Crystal & Space group & Functional & Remark & Result \\
\hline
Tl2Cu3(SeO3)6 & P-1 & r²SCAN+U & - & Se–O nearest-neighbor distance 1.70 Å; Cu–O nearest-neighbor distance 1.92 Å; Tl–O nearest-neighbor distance 2.22 Å \\
LaAu₃Al₂ & Cmmm, #65 & r2SCAN & - & reflectivity at 450 nm 48 %; reflectivity at 550 nm 58 %; reflectivity at 633 nm 52 %; reflectivity at 650 nm 53 % \\
Rb₂AsCl₅ & I4mm, #107 & r²SCAN+rVV10 shifted to the HSE06 gap & - & no(589 nm) 1.95; refractive index at 589 nm for light polarized along c 1.74 \\
Sc₃ZrNi₄ & R3̄m, #166 & r2SCAN & - & CIELAB lightness 68; color coordinate a* 0.00; b* -3; chroma in the CIE L*a*b* colour space 3 \\
ZrIn₅ & P4/mmm, #123 & r2SCAN & - & spectral extent of optical hyperbolicity 0.00 eV; average imaginary part of the interband relative permittivity (800–2500 nm) 73 \\
Li6CrH8 & Fm-3m & r2SCAN & - & mean atoms-in-molecules (AIM) charge on Li 0.88 e; mean atoms-in-molecules (AIM) charge on Cr 1.03 e; mean atoms-in-molecules (AIM) charge on H -0.78 e \\
K₆MnSe₄ & P6₃mc, #186 & r²SCAN with spin–orbit coupling & - & magnetocrystalline anisotropy K 0.015 MJ/m³; E_MCA 0.033 meV per magnetic atom \\
Fe₈RuS₈ & Fm3̄m, #225 & r2SCAN & - & d ln M/d ln V 0.68; modulus of hydrostatic compression 86.4 GPa \\
Rb₂YBiSe₄ & P2/m, #10 & r²SCAN+rVV10 & - & calculated spin-orbit-corrected direct band-gap energy 1.72 eV \\
ordered Mg₀.₂Zn₀.₈Au & P4/mmm, #123 & r2SCAN & - & mean Bader basin volume V_Bader of Mg 5.6 Å^3; mean Bader basin volume V_Bader of Au 21.7 Å^3; mean Bader basin volume V_Bader of Zn 11.4 Å^3 \\
HfZrCoSi₂ & C2/m, #12 & r2SCAN & - & mean atoms-in-molecules (AIM) charge on Hf 1.55 e; mean atoms-in-molecules (AIM) charge on Zr 1.35 e; mean atoms-in-molecules (AIM) charge on Co -0.79 e; mean atoms-in-molecules (AIM) charge on Si -1.06 e \\
Bi₂Si₃O₉ & P6₃/m, #176 & r2SCAN & - & bulk modulus B 58 GPa \\
NiPtTe₃ & R3̄m, #166 & r²SCAN+rVV10 & metallic, and in good metals electrons carry most of the heat & K/G 2.02; longitudinal sound velocity 3.18 km/s; transverse sound velocity 1.74 km/s; average speed of sound 1.94 km/s; Debye temp. 203 K; amorphous limit of the lattice thermal conductivity 0.46 W/m·K \\
ScHf₃Al₈ & R3m, #160 & r2SCAN & - & 400–700 nm absorption cross section per volume of a sphere in water in the small-particle limit 11 μm²/μm³; 700–1350 nm absorption cross section per volume of a sphere in water in the small-particle limit 3.2 μm²/μm³ \\
Ti₂VPdN & P4/mmm, #123 & r2SCAN & - & titanium 3d occupation number per atom 2.7; occupied Ti 3d band centre relative to EF -2.16 eV; vanadium 3d occupation number per atom 3.7; occupied V 3d band centre relative to EF -1.79 eV; palladium 4d occupation number per atom 9.2; occupied Pd 4d band centre relative to EF -3.58 eV \\
Sc₂ZnIn & P4/mmm, #123 & r2SCAN & - & mean atomic volume 20.5 Å³/atom \\